Compound & Symmetry & Functional & Computed band gap with spin-orbit coupling [eV] \\
\hline
K2BaPb4 & C2/c & HSE06 & 0.00 \\